When wz-AlN:In,Gd with 12.5% In and 12.5% Gd as percentages of all cation sites (zero stress, single Al$_{36}$In$_{6}$Gd$_{6}$N$_{48}$ SQS, monodomain state) is calculated with HSE06 (remark: not checked against measurements), the piezoelectric modulus e$_{33}$ is 1.58 C m⁻², the piezoelectric modulus e$_{31}$ is -0.65 C m⁻², the piezoelectric modulus e$_{15}$ is -0.40 C m⁻² and the substrate-clamped piezoelectric coefficient (e$_{31}$,f) is -1.26 C m⁻².
When a freestanding 0.5 nm thick membrane with (010) surface orientation, made of NiSi [Pnma] (d = 3 ML, current parallel to [001], T = 300 K) is calculated with r²SCAN (remark: not checked against measurements), the Sharvin conductance per unit width is 4.49 G₀/nm, the area-normalized ballistic conductance is 0.696 ×10¹⁵ S/m², the Sharvin conductance per unit area relative to the bulk value is 1.38 and the (σ/τ)/(σ/τ)_bulk at equal constant τ is 1.11.
When a pair of neutral Ne and Hf atoms in vacuum (lowest-lying state found, central collision (b = 0), energy in the centre-of-mass frame) is calculated with scalar-relativistic LDA (remark: not checked against measurements; lacks spin-orbit coupling, which matters here), the classical turning point at 1 eV is 1.963 Å, the classical turning point at 3 eV is 1.706 Å, the classical turning point at 10 eV is 1.438 Å, the classical turning point at 30 eV is 1.200 Å, the classical turning point at 100 eV is 0.932 Å and the classical turning point at 300 eV is 0.711 Å.
We ran rev-vdW-DF2 on SiHBr3 adsorbed on Mo/Si-terminated tetragonal MoSi2(110) and found that its change in zero-point energy upon adsorption is -0.01 eV, its net atoms-in-molecules (AIM) charge of the adsorbate is -0.77 e, its ΔWF on adsorption, 1.25 nm² per adsorbate is 0.27 eV and its highest adsorbate normal-mode frequency (harmonic approximation) is 2089 cm^-1.
We ran transition-state theory on RPBE//r2SCAN+rVV10 on the etch step (*Si)2(*SiBr)SiBr + HF(g) → (*Si)2(*SiBr)SiF + HBr(g) (HF replacing Br) on Si(100)(2×1) with two Br atoms per dimer (one on each Si) (cell area 1.18 nm²) (remark: r2SCAN+rVV10 missed its lab check on barriers) and found that its log10 reaction rate (s⁻¹ per free site, from gas, 1 Torr, 25 °C) is -17.6, its log10 reaction rate (s⁻¹ per free site, from gas, 1 Torr, 250 °C) is -8.8 and its log10 reaction rate (s⁻¹ per free site, from gas, 1 Torr, 600 °C) is -4.0.
We ran HISS + one-dimensional multiphonon theory with HSE06 coupling on Pt at an interstitial site (Pt$_{i}$) in alpha-GaN (total spin moment of 0 μB in the +4 charge state and 1 μB in the +3 charge state) (remark: one charge is never the lowest (negative U); the carrier changes its orbital on the way; the repulsion is overstated; such values missed their lab check badly, and real capture can be far faster) and found that its hole-capture cross section of the +3 charge state at room temperature, direct multiphonon process is 2.9e-24 cm².
When MoCl5 adsorbed on a full inhibitor layer of butanal (bound by butanal → C4H7O* + ½ H2; 5.6 per nm²) on clean TiN(100) (A = 1.78 nm², P = 10 Pa) is calculated with transition-state theory on r2SCAN+rVV10 (remark: not checked against measurements; each molecule is taken to wait as the bound ion; the adsorbed precursor is ionized, so this holds only at about one per cell; with estimated vibrations), the log10(equilibrium coverage) of the molecularly adsorbed species at 400 °C, as a fraction of sites and with reactions neglected is -2.6.
We ran harmonic transition-state theory on rev-vdW-DF2 on the rearrangement of adsorbed Ta(NH$_{2}$)Cl$_{2}$ to adsorbed Ta(HCl)(NH)Cl on the N-terminated (10$\bar{1}$1) surface of ε-TaN (remark: this method missed its lab check on barriers) and found that its lg(k$_{fwd}$/s⁻¹) at 200 °C is -11.1, its lg(k$_{fwd}$/s⁻¹) at 300 °C is -6.7, its lg(k$_{fwd}$/s⁻¹) at 400 °C is -3.6 and its log₁₀ of the backward rate constant k$_{b}$ (s⁻¹) at 300 °C is 5.3.